First-principles data

- Ag2MgGaTe4 (space group I-4, No. 82): r2SCAN+rVV10 ħω_p 2.33 eV, rms band velocity at the Fermi level 3.05 ×10⁵ m/s, resistivity–mean free path product (ρλ) 30.1 ×10⁻¹⁶ Ω m², ħω_p,min 2.29 eV, Drude plasma energy (maximum over directions) 2.39 eV, ρλ along the most favorable axis 29.5 ×10⁻¹⁶ Ω m²
- Rh6Zn5Ge (space group Cmmm, No. 65): r2SCAN ħω_p 5.89 eV, rms band velocity at the Fermi level 7.22 ×10⁵ m/s, resistivity–mean free path product (ρλ) 10.7 ×10⁻¹⁶ Ω m², ħω_p,min 5.63 eV, Drude plasma energy (maximum over directions) 6.17 eV, ρλ along the most favorable axis 10.0 ×10⁻¹⁶ Ω m²
- La11Pd4Ga9 (space group Cmmm, No. 65): r2SCAN ħω_p 2.54 eV, rms band velocity at the Fermi level 3.38 ×10⁵ m/s, resistivity–mean free path product (ρλ) 27.9 ×10⁻¹⁶ Ω m², ħω_p,min 1.38 eV, Drude plasma energy (maximum over directions) 3.75 eV, ρλ along the most favorable axis 13.8 ×10⁻¹⁶ Ω m²
- Y12Co6Sb (space group Im-3, No. 204): r2SCAN ħω_p 1.13 eV, rms band velocity at the Fermi level 1.57 ×10⁵ m/s, resistivity–mean free path product (ρλ) 68.1 ×10⁻¹⁶ Ω m², transport spin polarisation 90 %
- Ti6InGe (space group Amm2, No. 38): r2SCAN ħω_p 1.77 eV, rms band velocity at the Fermi level 1.53 ×10⁵ m/s, resistivity–mean free path product (ρλ) 27.2 ×10⁻¹⁶ Ω m², ħω_p,min 1.27 eV, Drude plasma energy (maximum over directions) 2.11 eV, ρλ along the most favorable axis 20.0 ×10⁻¹⁶ Ω m²
- MgAg2Ga2 (space group C2/m, No. 12): r2SCAN ħω_p 7.28 eV, rms band velocity at the Fermi level 10.9 ×10⁵ m/s, resistivity–mean free path product (ρλ) 10.6 ×10⁻¹⁶ Ω m², ħω_p,min 6.23 eV, Drude plasma energy (maximum over directions) 8.17 eV, ρλ along the most favorable axis 8.72 ×10⁻¹⁶ Ω m²
- Ca2ScPd2 (space group P4/mbm, No. 127): r2SCAN ħω_p 2.83 eV, rms band velocity at the Fermi level 3.26 ×10⁵ m/s, resistivity–mean free path product (ρλ) 21.5 ×10⁻¹⁶ Ω m², ħω_p,min 2.71 eV, Drude plasma energy (maximum over directions) 3.06 eV, ρλ along the most favorable axis 19.0 ×10⁻¹⁶ Ω m²
- MgNbNi2Sn2 (space group R3m, No. 160): r2SCAN ħω_p 2.52 eV, rms band velocity at the Fermi level 3.06 ×10⁵ m/s, resistivity–mean free path product (ρλ) 25.3 ×10⁻¹⁶ Ω m², ħω_p,min 1.27 eV, Drude plasma energy (maximum over directions) 2.96 eV, ρλ along the most favorable axis 19.1 ×10⁻¹⁶ Ω m²
- MnCo3B4 (space group Pm, No. 6): r2SCAN ħω_p 2.38 eV, rms band velocity at the Fermi level 1.96 ×10⁵ m/s, resistivity–mean free path product (ρλ) 18.5 ×10⁻¹⁶ Ω m², ħω_p,min 2.11 eV, Drude plasma energy (maximum over directions) 2.55 eV, ρλ along the most favorable axis 16.8 ×10⁻¹⁶ Ω m²
- ZrNb4Mn5 (space group P4/mmm): r2SCAN ħω_p 3.90 eV, rms band velocity at the Fermi level 4.20 ×10⁵ m/s, resistivity–mean free path product (ρλ) 14.6 ×10⁻¹⁶ Ω m², ħω_p,min 1.88 eV, Drude plasma energy (maximum over directions) 4.59 eV, ρλ along the most favorable axis 10.7 ×10⁻¹⁶ Ω m²
- CaLa2Au (space group P4mm): r2SCAN ħω_p 2.58 eV, rms band velocity at the Fermi level 3.02 ×10⁵ m/s, resistivity–mean free path product (ρλ) 24.6 ×10⁻¹⁶ Ω m², ħω_p,min 2.11 eV, Drude plasma energy (maximum over directions) 2.78 eV, ρλ along the most favorable axis 21.5 ×10⁻¹⁶ Ω m²
- La2Pt2Ga (space group C2/c): r2SCAN ħω_p 2.63 eV, rms band velocity at the Fermi level 3.20 ×10⁵ m/s, resistivity–mean free path product (ρλ) 23.9 ×10⁻¹⁶ Ω m², ħω_p,min 2.49 eV, Drude plasma energy (maximum over directions) 2.87 eV, ρλ along the most favorable axis 21.7 ×10⁻¹⁶ Ω m²
- Mg2Rh2B (space group Cmmm, No. 65): r2SCAN ħω_p 4.25 eV, rms band velocity at the Fermi level 7.06 ×10⁵ m/s, resistivity–mean free path product (ρλ) 20.2 ×10⁻¹⁶ Ω m², ħω_p,min 3.29 eV, Drude plasma energy (maximum over directions) 5.00 eV, ρλ along the most favorable axis 16.1 ×10⁻¹⁶ Ω m²
- Sr4Pt (space group Pm-3m, No. 221): r2SCAN ħω_p 2.90 eV, rms band velocity at the Fermi level 4.65 ×10⁵ m/s, resistivity–mean free path product (ρλ) 29.5 ×10⁻¹⁶ Ω m²
- Ti6C4As (space group Cmcm): r2SCAN ħω_p 2.39 eV, rms band velocity at the Fermi level 3.48 ×10⁵ m/s, resistivity–mean free path product (ρλ) 31.2 ×10⁻¹⁶ Ω m², ħω_p,min 1.56 eV, Drude plasma energy (maximum over directions) 2.76 eV, ρλ along the most favorable axis 22.1 ×10⁻¹⁶ Ω m²
- Y3RuZn2 (space group Cmmm, No. 65): r2SCAN ħω_p 3.47 eV, rms band velocity at the Fermi level 4.02 ×10⁵ m/s, resistivity–mean free path product (ρλ) 17.3 ×10⁻¹⁶ Ω m², ħω_p,min 3.21 eV, Drude plasma energy (maximum over directions) 3.64 eV, ρλ along the most favorable axis 16.0 ×10⁻¹⁶ Ω m²
- HgTl2Pb2 (space group I4/mmm, No. 139): r2SCAN ħω_p 6.73 eV, rms band velocity at the Fermi level 11.4 ×10⁵ m/s, resistivity–mean free path product (ρλ) 13.2 ×10⁻¹⁶ Ω m², ħω_p,min 6.56 eV, Drude plasma energy (maximum over directions) 6.82 eV, ρλ along the most favorable axis 12.6 ×10⁻¹⁶ Ω m²
- AgRh2Te4 (space group Fd-3m, No. 227): r2SCAN+rVV10 ħω_p 2.69 eV, rms band velocity at the Fermi level 4.20 ×10⁵ m/s, resistivity–mean free path product (ρλ) 29.3 ×10⁻¹⁶ Ω m²
- Sc2SbSe (space group R-3m, No. 166): r2SCAN ħω_p 4.08 eV, rms band velocity at the Fermi level 5.42 ×10⁵ m/s, resistivity–mean free path product (ρλ) 16.8 ×10⁻¹⁶ Ω m², ħω_p,min 3.95 eV, Drude plasma energy (maximum over directions) 4.14 eV, ρλ along the most favorable axis 16.5 ×10⁻¹⁶ Ω m²
- Ca2Pt4AlGe3 (space group P-4m2, No. 115): r2SCAN ħω_p 4.44 eV, rms band velocity at the Fermi level 5.12 ×10⁵ m/s, resistivity–mean free path product (ρλ) 13.3 ×10⁻¹⁶ Ω m², ħω_p,min 2.88 eV, Drude plasma energy (maximum over directions) 5.04 eV, ρλ along the most favorable axis 10.1 ×10⁻¹⁶ Ω m²
- La5Pt2Sn (space group I4/mcm): r2SCAN ħω_p 2.20 eV, rms band velocity at the Fermi level 2.58 ×10⁵ m/s, resistivity–mean free path product (ρλ) 28.7 ×10⁻¹⁶ Ω m², ħω_p,min 1.89 eV, Drude plasma energy (maximum over directions) 2.33 eV, ρλ along the most favorable axis 26.1 ×10⁻¹⁶ Ω m²
- Hg2PuF4 (space group C2/m, No. 12): r2SCAN+U ħω_p 2.57 eV, rms band velocity at the Fermi level 2.71 ×10⁵ m/s, resistivity–mean free path product (ρλ) 47.6 ×10⁻¹⁶ Ω m², ħω_p,min 0.16 eV, Drude plasma energy (maximum over directions) 4.01 eV, ρλ along the most favorable axis 23.1 ×10⁻¹⁶ Ω m²
- Sn4SbTe2S (space group P2/m, No. 10): r2SCAN+rVV10 ħω_p 4.44 eV, rms band velocity at the Fermi level 7.47 ×10⁵ m/s, resistivity–mean free path product (ρλ) 20.4 ×10⁻¹⁶ Ω m², ħω_p,min 4.25 eV, Drude plasma energy (maximum over directions) 4.55 eV, ρλ along the most favorable axis 19.2 ×10⁻¹⁶ Ω m²
- Sr2Au4Zn3In (space group P-4m2): r2SCAN ħω_p 4.94 eV, rms band velocity at the Fermi level 7.28 ×10⁵ m/s, resistivity–mean free path product (ρλ) 15.3 ×10⁻¹⁶ Ω m², ħω_p,min 3.75 eV, Drude plasma energy (maximum over directions) 5.44 eV, ρλ along the most favorable axis 12.5 ×10⁻¹⁶ Ω m²